Computed values

- Sb2O3 (antimony sesquioxide) (C2/m, monoclinic): HSE06+D3 onset of strong absorption (10 per μm) 3.310 eV, reflectance at 589 nm 17.84 %, refractive index at 589 nm 2.462, extinction coefficient at 589 nm 0.000, refractive index at 193 nm 2.058, extinction coefficient at 193 nm 1.617 [expt.: Sb2O3 (senarmontite, Fd-3m): refractive index 2.087 (at 589 nm)]
- AgAlGeS4 (I-4, tetragonal): DFT-PBEsol onset of strong absorption (10 per μm) 2.444 eV, reflectance at 589 nm 25.62 %, refractive index at 589 nm 3.050, extinction coefficient at 589 nm 0.012, refractive index at 193 nm 2.253, extinction coefficient at 193 nm 1.749
- Ga2Al3P5 (Cm, monoclinic), +1.5% uniaxial deformation along [100]: N12 onset of strong absorption (10 per μm) 3.085 eV, reflectance at 589 nm 29.20 %, refractive index at 589 nm 3.351, extinction coefficient at 589 nm 0.002, refractive index at 193 nm 1.278, extinction coefficient at 193 nm 2.782
- BeMg2SeTe2 (Imm2, orthorhombic), biaxially strained by -2.4% in the (010) plane: HSEsol onset of strong absorption (10 per μm) 4.251 eV, reflectance at 589 nm 18.25 %, refractive index at 589 nm 2.491, extinction coefficient at 589 nm 0.001, refractive index at 193 nm 2.186, extinction coefficient at 193 nm 2.547
- tetragonal scheelite bismuth vanadium tetraoxide: DFT-PBEsol onset of strong absorption (10 per μm) 2.142 eV, reflectance at 589 nm 30.93 %, refractive index at 589 nm 3.467, refractive index at 193 nm 2.211, extinction coefficient at 193 nm 1.975 [expt.: BiVO4 (phase not stated): refractive index 2.45 (single crystal, at 670 nm, mean refractive index)]
- NiTa2O6 (nickel tantalate) (P4_2/mnm, tetragonal): DFT-HSE06 onset of strong absorption (10 per μm) 5.487 eV, reflectance at 589 nm 13.58 %, refractive index at 589 nm 2.167, extinction coefficient at 589 nm 0.000, refractive index at 193 nm 2.831, extinction coefficient at 193 nm 0.938
- Mg4ZnS5 (R-3m): DFT-r2SCAN onset of strong absorption (10 per μm) 4.251 eV, reflectance at 589 nm 18.28 %, refractive index at 589 nm 2.494, extinction coefficient at 589 nm 0.000, refractive index at 193 nm 3.301, extinction coefficient at 193 nm 1.861
- ScKS2O8 (C2/m, monoclinic): DFT-r2SCAN onset of strong absorption (10 per μm) 5.382 eV, reflectance at 589 nm 5.850 %, refractive index at 589 nm 1.638, extinction coefficient at 589 nm 0.000, refractive index at 193 nm 1.491, extinction coefficient at 193 nm 0.085 [expt.: ScKS2O8 (phase not stated): refractive index 1.528 (single crystal, at 589 nm, in the basal plane, crystals regarded as uniaxial positive)]
- SbGaCl6 (C2, monoclinic): rev-vdW-DF2 onset of strong absorption (10 per μm) 3.330 eV, reflectance at 589 nm 16.75 %, refractive index at 589 nm 2.386, extinction coefficient at 589 nm 0.000, refractive index at 193 nm 1.165, extinction coefficient at 193 nm 1.248
- CdZn3O4 (R-3m, rhombohedral), (0001) plane strained biaxially by +2%, remaining dimensions unchanged: DFT-PBEsol onset of strong absorption (10 per μm) 2.349 eV, reflectance at 589 nm 21.26 %, refractive index at 589 nm 2.652, extinction coefficient at 589 nm 0.365, refractive index at 193 nm 2.277, extinction coefficient at 193 nm 1.116
- Ga5H9 (I4mm, tetragonal): rev-vdW-DF2 onset of strong absorption (10 per μm) 2.710 eV, reflectance at 589 nm 18.33 %, refractive index at 589 nm 2.497, extinction coefficient at 589 nm 0.001, refractive index at 193 nm 1.823, extinction coefficient at 193 nm 1.519
- CdSnSi2O7 (C2, monoclinic): QSGW onset of strong absorption (10 per μm) 8.046 eV, reflectance at 589 nm 5.686 %, refractive index at 589 nm 1.626, extinction coefficient at 589 nm 0.000, refractive index at 193 nm 1.772, extinction coefficient at 193 nm 0.000
- KSc2NbO6 (R3, rhombohedral): DFT-HSE06 onset of strong absorption (10 per μm) 5.342 eV, reflectance at 589 nm 11.78 %, refractive index at 589 nm 2.045, extinction coefficient at 589 nm 0.000, refractive index at 193 nm 2.695, extinction coefficient at 193 nm 0.650
- K2Li4SbAs (Pmm2, orthorhombic): SCAN onset of strong absorption (10 per μm) 2.471 eV, reflectance at 589 nm 25.06 %, refractive index at 589 nm 2.998, extinction coefficient at 589 nm 0.140, refractive index at 193 nm 0.917, extinction coefficient at 193 nm 1.509
- BaAl2ZrO6 (R-3, rhombohedral): DD-r2SCANH onset of strong absorption (10 per μm) 7.766 eV, reflectance at 589 nm 6.689 %, refractive index at 589 nm 1.698, extinction coefficient at 589 nm 0.000, refractive index at 193 nm 1.914, extinction coefficient at 193 nm 0.000
- MgGa2Te4 (I422, tetragonal), under an applied pressure of 2 GPa: DFT-r2SCAN onset of strong absorption (10 per μm) 1.742 eV, reflectance at 589 nm 40.86 %, refractive index at 589 nm 4.244, extinction coefficient at 589 nm 1.097, refractive index at 193 nm 1.388, extinction coefficient at 193 nm 2.423